C13H12BF2N3 (P-1, No. 2) by r2SCAN+rVV10 → electron mass 12° off the [110] direction 2.5 m_0, electron mass 18° off the [1−10] direction 8.8 m_0, electron effective mass in a direction tilted 5 degrees from the perpendicular to the ab plane 17 m_0